Task: estimate the r²SCAN+U result for Sr2MnWO6 (C2/m).
Answer: quadrupole coupling size (Mn) 5.97 MHz, highest NQR line (Mn) 1.69 MHz, field gradient Vzz (W) 3.07 ×10²¹ V/m² and field gradient's asymmetry (W) 0.58

Task: estimate the r²SCAN+rVV10 result for C13H10BrNO2 (P-1).
Answer: quadrupole coupling size (Br) 551 MHz and highest NQR line (Br) 275 MHz

Q: What does r2SCAN meta-GGA give for Na2LiGaAs2 (Cmce)?
A: The quadrupole coupling size (Ga) is 2.50 MHz and the highest NQR line (Ga) is 1.30 MHz.

Q: What does r2SCAN meta-GGA give for Ca2Cu4Zn3Al (P-4m2)?
A: The quadrupole coupling size (Al) is 4.73 MHz and the highest NQR line (Al) is 1.42 MHz.

Task: estimate the r2SCAN meta-GGA result for La2ScCrSe6 (P2_1/c).
Answer: quadrupole coupling size (Sc) 7.43 MHz, highest NQR line (Sc) 1.55 MHz, field gradient Vzz (Cr) 2.02 ×10²¹ V/m², field gradient's asymmetry (Cr) 0.11, quadrupole coupling size (Cr) 7.33 MHz and highest NQR line (Cr) 3.67 MHz

Task: estimate the r²SCAN+rVV10 result for RbLiSrCl4 (P2_1/m).
Answer: quadrupole coupling size (Li) 0.040 MHz, highest NQR line (Li) 0.020 MHz, field gradient Vzz (Sr) 4.53 ×10²¹ V/m², field gradient's asymmetry (Sr) 0.62, quadrupole coupling size (Sr) 33.4 MHz and highest NQR line (Sr) 5.39 MHz

Q: What does r²SCAN+rVV10 give for potassium phthalimide (C8H4KNO2) (P2_1/c)?
A: The quadrupole coupling size (N) is 2.58 MHz and the highest NQR line (N) is 2.44 MHz.

Q: What does r2SCAN meta-GGA give for Sc2Pt2Al (C2/c)?
A: The quadrupole coupling size (Al) is 8.01 MHz and the highest NQR line (Al) is 2.35 MHz.

Q: What does r2SCAN meta-GGA give for Ta2NbW (P4/mmm)?
A: The quadrupole coupling size (Nb) is 2.15 MHz, the highest NQR line (Nb) is 0.358 MHz, the field gradient Vzz (W) is 1.32 ×10²¹ V/m² and the field gradient's asymmetry (W) is 0.00.

Task: estimate the r²SCAN+rVV10 result for Sr4AsNTe (Cmcm).
Answer: quadrupole coupling size (N) 1.17 MHz, highest NQR line (N) 0.903 MHz, field gradient Vzz (Te) -7.23 ×10²¹ V/m² and field gradient's asymmetry (Te) 0.07

Task: estimate the r2SCAN meta-GGA result for TiCo3B2 (P6/mmm).
Answer: quadrupole coupling size (Co) 37.2 MHz, highest NQR line (Co) 7.97 MHz, field gradient Vzz (B) -0.61 ×10²¹ V/m², field gradient's asymmetry (B) 0.00, quadrupole coupling size (B) 0.600 MHz and highest NQR line (B) 0.300 MHz

Q: What does r²SCAN+U+rVV10 give for C14H18Co2N2O14 (P-1)?
A: The quadrupole coupling size (Co) is 116 MHz and the highest NQR line (Co) is 23.4 MHz.

Task: estimate the r2SCAN meta-GGA result for NiMnSe2 (P-3m1).
Answer: quadrupole coupling size (Mn) 8.69 MHz, highest NQR line (Mn) 2.61 MHz, field gradient Vzz (Se) -3.75 ×10²¹ V/m² and field gradient's asymmetry (Se) 0.00

Task: estimate the r2SCAN meta-GGA result for Ti2InB2 (Cmmm).
Answer: quadrupole coupling size (In) 39.3 MHz, highest NQR line (In) 6.35 MHz, field gradient Vzz (B) 0.65 ×10²¹ V/m², field gradient's asymmetry (B) 0.22, quadrupole coupling size (B) 0.636 MHz and highest NQR line (B) 0.321 MHz

Q: What does r2SCAN meta-GGA give for La2MgAg4Sn3 (P-4m2)?
A: The quadrupole coupling size (Mg) is 2.35 MHz and the highest NQR line (Mg) is 0.704 MHz.

Task: estimate the r²SCAN+U result for BaLaBiCuO5 (P4mm).
Answer: quadrupole coupling size (La) 41.1 MHz, highest NQR line (La) 8.80 MHz, field gradient Vzz (Bi) -11.6 ×10²¹ V/m², field gradient's asymmetry (Bi) 0.00, quadrupole coupling size (Bi) 119 MHz and highest NQR line (Bi) 19.8 MHz